Calculations on NaAlS2 (R-3m) (temperature: 300, bands: hse06, carriers: holes, doping: 19) with perturbation theory (r²SCAN) yield an optical dielectric constant (AMSET input) of 4.8. With perturbation theory (r²SCAN), we obtain for CsLuCdTe3 (Cmcm, No. 63) (temperature: 300, bands: hse06, carriers: electrons, doping: 19) an optical dielectric constant (AMSET input) of 6.1. With perturbation theory (r²SCAN), we obtain for Mg2PoI2 (R-3m, No. 166) (temperature: 300, bands: hse06, carriers: holes, doping: 19) an optical dielectric constant (AMSET input) of 5.5. Calculations on Zn3Ga2Se6 (R3, No. 146) with perturbation theory (r²SCAN) yield an optical dielectric constant (AMSET input) of 6.5.